reaction Ru(C6H6)(chd)* → Ru(chd)* + C6H6* on Ru(0001) precovered with 7.5 O per nm², 1.59 nm² cell, chd: 1,3-cyclohexadiene by optB88-vdW//rev-vdW-DF2 (remark: the same calculation in rev-vdW-DF2 missed its lab check on clean surfaces' barriers; any barrier to entering the layer is left out; DFT didn't follow the whole path; the saddle is mainly another motion than the bond's breaking) => apparent activation barrier, referenced to the gas-phase reactant -0.28 eV
α-quartz silicon dioxide, B-P pair (B_Si–P_Si), charge 0, C1 symmetry, local vibrational mode: the 6th highest of 6, in a phonon gap by r²SCAN (remark: its lab check passed, but had no case like this) => harmonic vibrational frequency shift on substituting ¹⁰B for the defect's ¹¹B 8.0 cm^-1
P21/c monoclinic phase of HfO₂ with Ti dopants occupying 6.25% of cation sites, in-plane cell vectors of the polar phase's (111) plane scaled by +3% biaxial strain, own orientation of lowest energy, one special quasi-random Hf₃₀Ti₂O₆₄ cell by GGA-PBEsol (remark: not checked against measurements) => calculated energy band gap (counting any defect levels) 3.1 eV
wurtzite GaN with Lu on 16.7% of the cation sites, stress-free, one quasi-random Ga40Lu8N48 cell, uniform polarization reversal through the layered hexagonal structure by r²SCAN+rVV10 => average anion displacement during polarization switching, measured against the cations 1.242 Å, average effective charge carried by an anion during switching -2.99 e
gas-phase reaction [GaH2(SH)]2 → 2 GaH2(SH) by r²SCAN-D4//PBE0-D3(BJ) (remark: not checked against measurements) => dissociation enthalpy (T = 298 K) 128.3 kJ mol⁻¹
gas-phase reaction Fe(CO)4(OH2) → Fe(CO)3(OH2) + CO by a collision-limit estimate on r²SCAN-D4//PBE0-D3(BJ) (remark: not checked against measurements; a ground state's spin is unsure) => maximum possible log10 k∞ at 200 °C, k∞ in s⁻¹ 5.3, maximum possible log10 k∞ at 300 °C, k∞ in s⁻¹ 7.8, maximum possible log10 k∞ at 400 °C, k∞ in s⁻¹ 9.5
a-TiO₂ slab with 4.1 surface OH per nm², tetrakis(dimethylamido)hafnium adsorbed on a full inhibitor layer of acetic acid (bound by AcOH + OH* → C2H3O2* + H2O; 4.1 per nm²), 1.46 nm² surface unit cell by rev-vdW-DF2//r²SCAN+rVV10 (remark: not checked against measurements; one patch of a glass that a learned potential made) => adsorption energy for molecular (undissociated) adsorption, negative if favorable -0.78 eV
tetragonal ZrTiAs [I4/mmm, No. 139], geometry optimized at the r²SCAN level by LAK + Boltzmann transport with a constant mean free path (remark: not checked against measurements) => transverse ordinary magnetoresistance Δρ/ρ0 (three-axis mean, B × mean free path = 100 T·nm) 3.5 %, transverse ordinary magnetoresistance Δρ/ρ0 (three-axis mean, B × mean free path = 1000 T·nm) 73 %, relative resistivity change from orbital motion in a longitudinal magnetic field, averaged over three axes at Bℓ = 100 T nm 1.6 %, relative resistivity change from orbital motion in a longitudinal magnetic field, averaged over three axes at Bℓ = 1000 T nm 26 %
hydroxylated monoclinic ZrO2(-111), with 2.3 terminal OH, 2.3 bridging OH and 2.3 H2O per nm², reaction O-H* + Hf(NEtMe)4 → O-Hf(NEtMe)3* + HNEtMe (first ligand exchange), 1.33 nm² cell by rev-vdW-DF2//r²SCAN+rVV10 (remark: not checked against measurements) => reaction energy from separated reactants to separated products -1.44 eV, energy of reaction from isolated reactants to isolated products, at the best site identified -2.09 eV, product-complex energy relative to the separated reactants (products adsorbed, not yet desorbed) -1.83 eV, energy of desorption of the gaseous product 0.39 eV
tetragonal copper dialuminide (CuAl₂) [I4/mcm, No. 140], Al self-interstitial by r²SCAN (remark: this method missed its lab check on diffusion in compounds; its lowest form is Al on Cu's site plus Cu interstitial) => migration barrier perpendicular to the c axis 0.84 eV, Q⊥c (formation plus migration), stoichiometric crystal at 300 °C 2.40 eV, in-plane (basal) migration barrier Em (reference: lowest metastable intermediate on the path) 0.19 eV, migration energy Em (∥ c) 1.16 eV, activation enthalpy for diffusion parallel to c, ΔHf + ΔHm, at stoichiometry and 300 °C 2.72 eV, migration barrier along the c axis relative to the lowest metastable state on the path 0.50 eV
wurtzite cadmium sulphide, interstitial Cr, under the most favourable growth conditions for the dopant, Δμ_Cr = -0.45 eV relative to the elemental phase by r²SCAN+rVV10 with HSE06 band edges (remark: a lower state may be missing; not checked against measurements) => E_form at the VBM (q = +2) -0.92 eV, E_form at the VBM (q = +1) 0.26 eV, defect formation energy with EF halfway between the VBM and CBM 1.31 eV
gas-phase dissociative electron attachment e⁻ + AlCl2(SMe) → AlCl(SMe) + Cl⁻ by B2GP-PLYP-D3(BJ)//ωB97X-D3(BJ) (remark: not checked against measurements) => 0 K thermochemical limit for the reaction 1.43 eV
aluminum nitride (AlN), Mg at the Al position, defects of charge -1 at 1 × 10²⁰ cm⁻³, no scattering by free electrons or holes by HSE06 (partly with r²SCAN force constants) + T-matrix and Boltzmann transport (remark: the same calculation in r2SCAN missed its lab check on dopants that give free carriers; the defect's scattering is probably a little low) => average inverse relaxation time for phonon-defect scattering at 2 THz 0.079 ns⁻¹, average inverse relaxation time for phonon-defect scattering at 3 THz 0.41 ns⁻¹, average inverse relaxation time for phonon-defect scattering at 4 THz 1.4 ns⁻¹, average inverse relaxation time for phonon-defect scattering at 6 THz 14 ns⁻¹, average inverse relaxation time for phonon-defect scattering at 8 THz 41 ns⁻¹, average inverse relaxation time for phonon-defect scattering at 12 THz 25 ns⁻¹
AlMe3 adsorbed on bare Ge(111), with adatoms and rest atoms (2×2), undissociated, 0.60 molecules/nm² by r²SCAN+rVV10 (remark: at best metastable, as a reacted form is lower in r2SCAN+rVV10) => d_min(Al_ads-Ge_surf) 2.66 Å, largest change in Al-C bond length on adsorption 0.030 Å
Si(111), with one OH on each top Si atom, Cl atom (in ClMoO2; bonded to Mo) of the adsorbed product of the step O-H* + MoO2Cl2 → O-MoO2Cl* + HCl, coverage 0.87 per nm² by r²SCAN on r²SCAN+rVV10 geometries (remark: an idealized termination; the product may have lower forms) => net Bader charge of the chlorine atom in the ground state -0.48 e
a-InGaZnO (In:Ga:Zn = 3:1:2), In atom (bonded to 5 O; 3.32 Å from the defect) at an O vacancy holding two H (charge 0; as two H on metals; the missing O was bonded to 2 In and 1 Ga; nearest metals In at 1.8 Å, Ga at 2.1 Å, In at 2.4 Å, Ga at 3.1 Å and Zn at 3.4 Å) by r²SCAN (remark: such values missed their lab check, which had only other elements; a learned potential made the glass; includes a lasting rearrangement of the glass) => quadrupole coupling constant C_Q of ¹¹⁵In -121 MHz, asymmetry parameter η of the electric field gradient tensor 0.52